Simulation summary

r2SCAN run on Ba2Si (space group Pnma), at 300 K finished: cubic anharmonicity of the forces at classical thermal amplitudes as a percentage of the harmonic term = 20, Γ_4ph as a percentage of Γ_total for heat-carrying phonons = 11, percentage of κ_lat carried by phonon coherences = 10
r2SCAN+rVV10 run on Cs2Ga2As2O (space group C2/m), at a temperature of 300 K finished: cubic anharmonicity of the forces at classical thermal amplitudes as a percentage of the harmonic term = 22, Γ_4ph as a percentage of Γ_total for heat-carrying phonons = 11, percentage of κ_lat carried by phonon coherences = 4